transition-state theory on ωB97M-V//r2SCAN+rVV10 predicts that the reaction O-H* + Mo(NtBu)2(NMe2)2 → O-Mo(NtBu)(NHtBu)(NMe2)2* (Mo(NtBu)2(NMe2)2 = bis(tert-butylimido)bis(dimethylamido)molybdenum) on a-Al2O3 slab with 7.2 surface OH per nm² (A = 2.22 nm², P = 10 Pa) (remark: r2SCAN+rVV10 missed its lab check on sticking probabilities; a lower path may exist; a proton moves first, over the path's highest saddle; includes a surface proton's move; one patch of a glass that a learned potential made; the product can fall back, so it assumes a further step that takes 1 s; the product is barely a minimum; the slab has a lower form) has a log10 of net reaction events per site per second at 150 °C, disregarding competing reactions of -0.6, a log10 of net reaction events per site per second at 250 °C, disregarding competing reactions of -4.1, a log10 of net reaction events per site per second at 350 °C, disregarding competing reactions of -6.7 and a log10 of net reaction events per site per second at 450 °C, disregarding competing reactions of -8.6.

transition-state theory on HSE06-D3(BJ)//r2SCAN+rVV10 gives the reaction O-H* + Ru(tmm)(CO)3 → O-Ru(CO)3(tmm·H)* (Ru(tmm)(CO)3 = tricarbonyl(trimethylenemethane)ruthenium) at a full inhibitor layer of butyltrihydroxysilane (bound by Si(nBu)(OH)3 + H* → SiC4H11O2* + H2O; 2.8 per nm²) on a-SiO2 slab with 4.1 surface OH per nm² (A = 1.45 nm², P = 10 Pa) (remark: not checked against measurements; from a constrained structure, not a true saddle; one patch of a glass that a learned potential made; the product can fall back, so it assumes a further step that takes 1 s; the slab has a lower form; the true top may be higher; with estimated vibrations) a log10 of net reaction events per site per second at 150 °C, disregarding competing reactions of -13.7, a log10 of net reaction events per site per second at 250 °C, disregarding competing reactions of -13.9 and a log10 of net reaction events per site per second at 350 °C, disregarding competing reactions of -13.9.

transition-state theory on HSE06-D3(BJ)//r2SCAN+rVV10 predicts that the reaction O-[C4H12NSi]* + MoCl5 → O-MoCl4* + [C4H12NSi]Cl at a full inhibitor layer of bis(dimethylamino)dimethylsilane (bound by SiMe2(NMe2)2 + H* → SiC4H12N* + C2H7N; 1.7 per nm²) on a-HfO2 slab with 6.7 surface OH per nm² (A = 1.19 nm², P = 10 Pa) (remark: not checked against measurements; an unconfirmed saddle; its electronic state is in doubt; one patch of a glass that a learned potential made; other bonds change too; with estimated vibrations) has a log10 of net reaction events per site per second at 250 °C, disregarding competing reactions of 1.7, a log10 of net reaction events per site per second at 400 °C, disregarding competing reactions of 0.9 and a log10 of net reaction events per site per second at 550 °C, disregarding competing reactions of 0.5.

transition-state theory on r2SCAN+rVV10 gives the reaction [C5H7O2]* + Mo(C6H6)2 → [C5H7O2]Mo(C6H6)* + C6H6 at a full inhibitor layer of acetylacetone (enol) (bound by Hacac + NH2* → C5H7O2* + NH3; 3.4 per nm²) on amorphous Si3N4 film surface with NH2 and NH site densities of 4.3 and 4.3 nm⁻², respectively (A = 1.16 nm², P = 10 Pa) (remark: not checked against measurements; a structure isn't fully relaxed; from a constrained structure, not a true saddle; its edge-sharing tetrahedra may be unusually reactive; one patch of a glass that a learned potential made; the slab has a lower form; the top may be a constrained point on the way into the layer; with estimated vibrations) a log10 of net reaction events per site per second at 150 °C, disregarding competing reactions of -14.1, a log10 of net reaction events per site per second at 250 °C, disregarding competing reactions of -11.5 and a log10 of net reaction events per site per second at 350 °C, disregarding competing reactions of -9.7.

transition-state theory on optB88-vdW//r2SCAN+rVV10 gives the reaction SiH3(NiPr2) → C6H16NSi* + H* (by C-H scission; SiH3(NiPr2) = (diisopropylamino)silane) on bare Cu(111) (0.88 nm² cell, gas at 10 Pa) (remark: r2SCAN+rVV10 missed its lab check on sticking probabilities; assumes that the H is carried off; with estimated vibrations) a log10 of net reaction events per site per second at 150 °C, disregarding competing reactions of -5.5, a log10 of net reaction events per site per second at 250 °C, disregarding competing reactions of -4.7, a log10 of net reaction events per site per second at 350 °C, disregarding competing reactions of -4.1 and a log10 of net reaction events per site per second at 450 °C, disregarding competing reactions of -3.6.

transition-state theory on optB88-vdW//r2SCAN+rVV10 predicts that the reaction HfCp(NMe2)3 → Hf(C5H5)(NMe2)2* + NMe2* (HfCp(NMe2)3 = (cyclopentadienyl)tris(dimethylamido)hafnium) at a full inhibitor layer of isopropanol (bound by iPrOH → C3H7O* + ½ H2; 3.8 per nm²) on pristine Ru(0001) (A = 1.57 nm², P = 10 Pa) (remark: not checked against measurements; from a constrained structure, not a true saddle; the final products' energy is unknown; the inhibitors move aside, over an unknown barrier; with estimated vibrations) has a log10 of net reaction events per site per second at 150 °C, disregarding competing reactions of -29.5, a log10 of net reaction events per site per second at 250 °C, disregarding competing reactions of -25.2 and a log10 of net reaction events per site per second at 350 °C, disregarding competing reactions of -22.2.

transition-state theory on r2SCAN+rVV10 predicts that the reaction MoO2Cl2 → MoO2Cl* + Cl* at a full inhibitor layer of phenol (bound by phenol → C6H5O* + ½ H2; 2.6 per nm²) on bare Mo(110) (1.54 nm² cell, gas at 10 Pa) (remark: not checked against measurements; from a constrained structure, not a true saddle; the product can fall back, so it assumes a further step that takes 1 s; with estimated vibrations) has a log10 of net reaction events per site per second at 250 °C, disregarding competing reactions of -11.5, a log10 of net reaction events per site per second at 400 °C, disregarding competing reactions of -12.1 and a log10 of net reaction events per site per second at 550 °C, disregarding competing reactions of -12.5.

transition-state theory on rev-vdW-DF2//r2SCAN+rVV10 gives the reaction Et2S → C4H9S* + H* (by C-H scission, on the surface's metal atoms; Et2S = diethyl sulfide) on bare TiN(100) (1.16 nm² cell, gas at 10 Pa) (remark: this method missed its lab check on sticking probabilities; assumes that the H is carried off; with estimated vibrations) a log10 of net reaction events per site per second at 150 °C, disregarding competing reactions of -6.2, a log10 of net reaction events per site per second at 250 °C, disregarding competing reactions of -4.7, a log10 of net reaction events per site per second at 350 °C, disregarding competing reactions of -3.7 and a log10 of net reaction events per site per second at 450 °C, disregarding competing reactions of -2.9.

transition-state theory on optB88-vdW//r2SCAN+rVV10 predicts that the reaction [CH3O3S]* + Mo(CO)6 → [CH3O3S]Mo(CO)5* + CO at a full inhibitor layer of methanesulfonic acid (bound by MeSO3H → CH3SO3* + ½ H2; 6.1 per nm²), less one molecule per cell, on pristine W(110) (A = 1.48 nm², P = 10 Pa) (remark: not checked against measurements; with estimated vibrations) has a log10 of net reaction events per site per second at 150 °C, disregarding competing reactions of -12.3, a log10 of net reaction events per site per second at 250 °C, disregarding competing reactions of -10.5 and a log10 of net reaction events per site per second at 350 °C, disregarding competing reactions of -9.2.

transition-state theory on r2SCAN+rVV10 predicts that the reaction Hf(NMe2)4 → C8H23HfN4* + H* (by C-H scission; Hf(NMe2)4 = tetrakis(dimethylamido)hafnium) at a full inhibitor layer of acetylacetone (enol) (bound by Hacac → C5H7O2* + H*; 2.6 per nm²) on bare TiSi2 (C54) (001) (A = 1.57 nm², P = 10 Pa) (remark: not checked against measurements; other bonds change too; the slab has a lower form; with estimated vibrations) has a log10 of net reaction events per site per second at 150 °C, disregarding competing reactions of -21.1, a log10 of net reaction events per site per second at 250 °C, disregarding competing reactions of -18.4 and a log10 of net reaction events per site per second at 350 °C, disregarding competing reactions of -16.6.